Simulation summary

DFT (PBE) predicts that the (010) facet of Ge2STe (Cm) (4.0 Å film) has an electron affinity of 3.95 eV. DFT (r2SCAN) gives a Zn-on-Li substitution in LiH (R-3m) (under -2.4% of biaxial strain in the (111) plane, 1 in 16) (remark: doubtful: it includes the strain energy of another functional's geometry) a substitution energy of 3.11 eV. PBE+D3(BJ) gives neutral Se on the S site (site 3 of 3) in WMoS3Se (P3m1) (24-atom cell, from the pure elements) a formation energy of 0.56 eV. DFT (r2SCAN) predicts that the (100) facet of LaBC (I4mm) (8.0 Å film) has a mean distance to the nearest neighbour of 1.834 Å, a distance between the film's outermost nuclei of 5.726 Å and a shortest distance between two atoms of 1.420 Å. In experiments on NbN (phase not stated), the formation enthalpy is -59 kcal/mol (298 K). DFT (PBE) predicts that WC-type NbN has a formation energy of -1.17 eV per atom. PBE+D3 predicts that the (11-20) facet of Cd5STe4 (R3m) (4.5 Å film) has an ionization potential of 5.36 eV. PET-MAD-S 1.6 (machine-learned potential) gives Rb2CdICl3 (Immm) a volume of 36.3 Å³ per atom. hybrid DFT (HSE06) gives the (010) facet of YSc2AlN4 (C2/m) (8.0 Å film) a theoretical band gap of 1.80 eV. PET-OMat-S (machine-learned potential) predicts that an I-on-Se substitution (site 2 of 5) in Cd4Hg2SSe5 (P3m1) (1 in 15) has a substitution energy of 0.31 eV. DFT (PBE) predicts that the (100) facet of PbFCl-type ZrOS (19.9 Å film) has an ionization potential of 5.85 eV. HSE06@PBE gives Ba2LaPO6 (Fm-3m) a theoretical band gap of 5.95 eV. DFT (PBE) gives the (001) surface of rock-salt ScN (Fm-3m) (20.3 Å film) a surface energy of 1.17 J/m². DFT (PBE) predicts that a thin film exposing the (010) face of TiSi2 (about 8 Å thick, with Ge for the outermost Si) has a work function of 4.49 eV. DFT (PBE) predicts that the (11-20) facet of SrCaO2 (P-6m2) (5.1 Å film) has an ionization potential of 2.37 eV. DFT (PBEsol) gives the (100) surface of IrO2 (P42/mnm) (11.2 Å film) a surface energy of 2.28 J/m². r2SCAN+rVV10 predicts that V substituting for Mo (site 2 of 2) in delta-MoN (P63mc) (1 in 16) has a density of states within about 0.4 eV of the Fermi level of 0.393 states/eV per atom. PET-OMat-S (machine-learned potential) predicts that Zr3Ta4C7 (C2/m) has a formation energy of -0.80 eV per atom. PW91 predicts that Sn substituting for Bi in La5Bi3 (P63/mcm) (16.7% Sn) has a density of states within about 0.4 eV of the Fermi level of 1.041 states/eV per atom. DFT (PBE) predicts that HfSn2SiO8 (C2) has a theoretical band gap of 3.27 eV. DFT (PBE) gives the (001) facet of scheelite LuVO4 (11.0 Å film) (remark: doubtful: it includes the strain energy of another functional's geometry) a surface energy of 0.58 J/m². HSE06@PBE gives the (110) facet of PbSnO2 (Imma) (5.9 Å film) a theoretical smallest direct gap of 2.689 eV. DFT (PBEsol) gives TiSe (Pnma) (remark: doubtful: the cells may differ in a second way, such as a distortion that only some of them made, so their differences needn't come from the stated change) a mean distance to the nearest neighbour of 2.513 Å and a shortest distance between two atoms of 2.513 Å. DFT (PBEsol) predicts that the (11-20) facet of SiSn (P6_3/mmc) (3.8 Å film) has a surface energy of 0.64 J/m². Experimentally, AgInSe2 (chalcopyrite, I-42d) has a bulk modulus of 42 GPa. DFT (PBEsol) gives AgInSe2 (P3m1) a bulk modulus of 51 GPa.